monoclinic zirconia (P21/c, No. 14), Cl_O-N_O associate, charge +1, spin 1/2, on the O site with 3 Zr at a mean 2.09 Å and the O site with 3 Zr at a mean 2.09 Å, about C1 symmetry, nucleus: Zr with 5 O at 2.04 to 2.24 Å, 1 N at 2.16 Å and 1 Cl at 2.63 Å, 2.16 Å from the atom with the most spin; r2SCAN on HSE06 geometries (remark: this charge is never the stable one; the sign means little, as η is near 1); quadrupole coupling eQVzz/h of ⁹¹Zr -36.3 MHz